hexagonal Pt₆GeSi₂ in P6̄2m was studied in PBE, where its average volume per atom equals 15.3 Å³/atom.
InGa2P2As in P3m1 (at 6 GPa) was studied in MS2, where its average volume per atom equals 21.5 Å³/atom.